First-principles data

[BEEF-vdW] AgCoY2O6 in #148, lattice fixed to that of Y2CoCuO6: total magnetic moment per atom = 0.20 μ_B/atom
[AM05+U] K2BaMnV2O8 in P-3m1: total magnetic moment per atom = 0.36 μ_B/atom
[HSE06+D3(BJ)] WVS3Se in #156: total magnetic moment per atom = 0.16 μ_B/atom
[r²SCAN] CoLa in #194, (0001) biaxial strain, ε_∥ = +1%, ε_⊥ = 0 (remark: doubtful): total magnetic moment per atom = 0.30 μ_B/atom